We ran r²SCAN on SrAu2O4 [I41/a] and found that its energy of formation is -1.24 eV/atom.
When ScAlTeO$_{6}$ [P4$_{2}$nm, tetragonal] is calculated with r²SCAN, the net moment is 0.00 μB/atom.
We ran r²SCAN on YGeSi [Cmcm, orthorhombic] (spin-orbit: if heavy) and found that its resistivity at 300 K of a square wire 8 nm wide in r2SCAN, with any correction for spin-orbit coupling is 29.2 μΩ cm.
We ran r²SCAN+rVV10 on LiMg$_{8}$Cu$_{8}$Sn$_{4}$Ge$_{4}$ [F-43m, cubic] and found that its bulk modulus is 79 GPa.
We ran HSE06 on Rb$_{2}$GeBr$_{6}$ [Fm-3m, cubic] and found that its calculated least direct gap is 1.60 eV and its calculated band gap with spin-orbit coupling is 1.50 eV.
When a (010) slab of Li$_{2}$Zn$_{2}$InGa$_{5}$As$_{8}$ [Pmm2, orthorhombic] is calculated with r²SCAN+rVV10, the surface energy is 0.78 J/m2.
When a (101) slab of CdAl$_{3}$Sb$_{4}$ [I-42m, tetragonal] is calculated with r²SCAN, the work function is 4.62 eV.
We ran r²SCAN on WB3As5 [P63mc] and found that its density is 7.07 g/cm³, its energy above competing phases is 93 meV/atom and its cohesive energy is 4.60 eV/atom.
When K$_{6}$NaGeO$_{3}$(PO$_{4}$)S [P2$_{1}$, monoclinic] is calculated with HSE06, the volume is 20.6 Å³/atom.
We ran r²SCAN on a (100) slab of TiNb [Cmmm, orthorhombic] and found that its work function is 3.44 eV.
When a (111) slab of BaPd$_{5}$Sb$_{4}$ [P4/n, tetragonal] is calculated with r²SCAN, the surface energy is 0.59 J/m2.
When Na$_{5}$Cd$_{12}$In$_{12}$ [I-43m, cubic] is calculated with r²SCAN, the energy of formation is -0.11 eV/atom.